Simulation summary

Crystal  Case  Theory  Remark  ⟨d(C–Cu)⟩ for bonds to the surface [angstrom]  ⟨d(S–Cu)⟩ for bonds to the surface [angstrom]  Mean charge of a molecule's largest adsorbed fragment from Bader analysis [e]  Change in cell dipole moment relative to the uninhibited surface, positive with the positive end outward [e Å]
clean Cu(111) surface  full inhibitor layer of diethyl sulfide (bound by Et2S → C4H9S* + ½ H2), 1.48 nm² cell, 2.7 molecules per nm²  r²SCAN+rVV10  the full layer is unfavourable at 200 °C and 100 Pa  2.01  2.37  -0.33  1.51